Calculated properties

r2SCAN+rVV10 predicts that NiGeTe$_{4}$ (P2/m) has an unscreened free-carrier plasma energy ħω_p of 3.82 eV, a smallest eigenvalue of the unscreened plasma frequency tensor of 3.72 eV, a ħω of the lowest plasmon of 17.82 eV, a negative of the ratio of the real to the imaginary part of the permittivity at 633 nm of 0.33, a total solar absorptance of an opaque surface of 42 % and a luminous transmittance of a 10 nm thick film of 31 %.

r2SCAN+U predicts that CaV(AsO$_{4}$)$_{2}$ (C2/m) has a separation of the two highest valence bands in the VBM spin channel of 0.40 eV.

r²SCAN predicts that MgHfPt (P4/nmm) has a N(E$_{F}$) of 0.57 per eV per atom.

r²SCAN predicts that BaNi2Sn (R-3m) has an elastic tensor component C$_{11}$ of 146 GPa, an elastic tensor component C$_{12}$ of 67.7 GPa, an elastic tensor component C$_{13}$ of 24.5 GPa, an elastic tensor component C$_{33}$ of 93.4 GPa, an elastic tensor component C$_{44}$ of 13.7 GPa and an elastic tensor component C$_{14}$ of -3.4 GPa.

r²SCAN predicts that Ca10V6O25 (P-6) has an electron effective mass along c of 11 m_0.

r²SCAN gives Ti$_{2}$Ta$_{5}$Nb$_{5}$ (C2/m) a Ti-site μ$_{spin}$ magnitude (incl. SOC) of 0.56 μB.

r2SCAN+U shifted to the HSE06 gap gives CsCeIn2Cl6 (R3) a direct absorption onset at α = 1 μm⁻¹ of 5.03 eV, a calculated absorption onset relative to the band gap of 0.78 eV, a direct absorption onset at α = 10 μm⁻¹ of 6.31 eV, a 589 nm absorption coefficient due to k-conserving transitions of 0.00 per μm and a theoretical maximum power conversion efficiency of a 0.5 μm thick solar cell from direct absorption of 0.0 %.

r2SCAN shifted to the HSE06 gap predicts that Zn4NiSe5 (P1) has a long-wavelength refractive index of 2.52, a high-frequency dielectric constant ε$_{∞}$ of 6.35, a refractive index at 589 nm of 2.90, a zero-frequency electronic birefringence Δn(0) of 0.092, a birefringence at 589 nm of 0.390 and a direct absorption onset at α = 1 μm⁻¹ of 2.02 eV.

r2SCAN+rVV10 predicts that C11H14N2O6S (P21) has a ΔE$_{hull}$ of 210 meV per atom, a cohesion energy of 4.74 eV/atom and a mass density of 1.54 g/cm³.

r²SCAN predicts that D022 TaAl3 (I4/mmm) (remark: metallic, and in good metals electrons carry most of the heat) has a κ$_{e}$ (Wiedemann–Franz, 300 K) of 30 W/m·K, a ratio of bulk modulus to shear modulus of 1.24, a longitudinal sound velocity v$_{L}$ of 6.53 km/s, a shear-wave speed c$_{s}$ of 4.07 km/s, a Debye-averaged speed of sound of 4.49 km/s, a θ$_{Debye}$ of 534 K and a lower limit of lattice thermal conductivity of 1.3 W/m·K.

r²SCAN predicts that Hf$_{3}$ZnAl$_{2}$ (P4/mmm) has a bulk resistivity times mean free path along the axis where the product is largest of 18.0 ×10⁻¹⁶ Ω m².

r2SCAN+U predicts that BaNi2Sn2O7 (I4/mmm) has a slope of E$_{g}$ versus pressure of 57.4 meV/GPa, a calculated derivative of the band gap with respect to ln V of -9.50 eV, a calculated a$_{V}$ (lowest direct gap) of -9.50 eV, a logarithmic volume derivative of the magnetic moment of 0.08 and a bulk modulus of 165 GPa.